{"formula": "orthorhombic Zr3CN2", "sg": "Immm", "case": "+1% axial strain in the [001] direction", "xc": "PBEsol", "lattice constant a [Å]": 3.234, "lattice constant b [Å]": 4.575, "lattice constant c [Å]": 9.833, "density [g/cm³]": 7.162, "mean distance to the nearest neighbour [Å]": 2.288, "shortest distance from N to its first shell of neighbours [Å]": 2.288}
{"formula": "rhombohedral ScAlN2", "sg": "R3m", "case": "-0.75% (10-10) biaxial strain", "xc": "PBEsol", "theoretical band gap [eV]": 2.87}
{"formula": "WNI", "case": "2D sheet, at the lattice parameters of WNBr", "xc": "PBEsol", "density of states within about 0.2 eV of the Fermi level [states/eV per atom]": 0.392}
{"formula": "tetragonal Ca2ScAsO6", "sg": "I4/m", "xc": "CHGNet 0.3.0+D3(BJ) (machine-learned potential)", "volume [Å³ per atom]": 11.4}